DFT results

Crystal	Symmetry	Theory	Calculated QP gap E_g (G₀W₀, no e–h interaction) [eV]
CsMgAsO4	P21/c	G0W0 from r2SCAN, before the exciton	7.30